* PbFCl-type yttrium oxide chloride, (100) face, 7.7 Å thin film: HSE06@PBE electron affinity 1.7 eV
* ScHfPtPd in F-43m, neutral point defect V_Hf, vs. pure elements, 32 atoms/cell: SevenNet-0 (machine-learned potential) formation energy 0.9 eV
* Co6BGe2 in P-62m, Ga substituting for Ge, 1 in 6: MS0 density of states within about 0.4 eV of the Fermi level 0.447 states/eV per atom, spin polarisation near the Fermi level -58.66 %, net spin moment of the cell 24.44 μB, largest spin moment on one atom 1.526 μB
* CaZn₂AlSi in I-4m2, neutral point defect V_Ca, vs. pure elements, 25 atoms/cell: AM05 (remark: doubtful: it includes the strain energy of another functional's geometry) formation energy 2.9 eV
* Ni3Pt4In in Pmmm: HSE06 calculated band gap 0.0 eV
* Ca₄RhAu₃ in R-3m, neutral point defect Rh_Au (14-fold site), vs. pure elements, 32 atoms/cell: HSE06 (remark: doubtful: it includes the strain energy of another functional's geometry) formation energy 0.5 eV
* Au₄In in C2/m, neutral point defect Au_In, 30-atom simulation cell: HSE06 density of states within about 0.4 eV of the Fermi level 0.258 states/eV per atom
* In₃AlP₄ in R-3m: r2SCAN+D4 volume 19 Å³ per atom
* Sc₅HfCu₄ in P4/mmm, point defect Ta_Hf, substitution level 1/4: r²SCAN density of states within about 0.4 eV of the Fermi level 0.819 states/eV per atom
* titanium(IV) telluride (TiTe₂) in P6₃mc, point defect As_Te (site 1 of 2), substitution level 1/16: rev-vdW-DF2 density of states within about 0.4 eV of the Fermi level 0.485 states/eV per atom
* PbRu₂ZrO₆ in R3, point defect Ga_Pb, substitution level 1/4: vdW-DF2 density of states within about 0.4 eV of the Fermi level 0.538 states/eV per atom, spin polarisation near the Fermi level -38.10 %, net spin moment of the cell 6.922 μB, largest spin moment on one atom 0.911 μB
* MgNbGa₂ in P4/mmm: HSE06 density of states within about 0.4 eV of the Fermi level 0.380 states/eV per atom